tetradymite (Bi2Te2S) in R-3m, -2% uniaxial strain along [11-20] | r2SCAN+rVV10 | lattice parameter c 30.69 Å | density ρ 7.413 g cm⁻³ | mean NN distance 3.005 Å | d_min(Te–first shell) 3.022 Å | distance from Te to its farthest first-shell neighbor 3.030 Å | average transverse strain 0.641 %; vs expt.: unstrained Bi2Te2S (tetradymite, R-3m): a = 4.238, c = 29.589 Å, density = 7.3 g/cm³ (natural mineral)